DFT results

1. monoclinic NbPd2Te3 (space group P21/m, monoclinic): r2SCAN magnetic moment 0.00 μB/atom
2. orthorhombic CaGa2O4 (space group Pna21, orthorhombic): r2SCANh magnetic moment 0.00 μB/atom
3. hexagonal Zr6ZnPb2 (space group P-62m, hexagonal): r2SCAN magnetic moment 0.00 μB/atom
4. Sc5N4 (space group C2/m): r2SCAN magnetic moment 0.00 μB/atom
5. tetragonal Ga4GeSb2Se (space group I-42m, tetragonal): r2SCAN+rVV10 magnetic moment 0.00 μB/atom
6. monoclinic In3Te2S2 (space group C2/m, monoclinic): r2SCAN magnetic moment 0.00 μB/atom
7. orthorhombic YMn2O5 (space group Pbam, orthorhombic): r2SCAN+U magnetic moment 0.00 μB/atom
8. tetragonal PbPr2O2 (space group I4/mmm, tetragonal): r2SCAN (remark: 4f moments left out) magnetic moment 0.00 μB/atom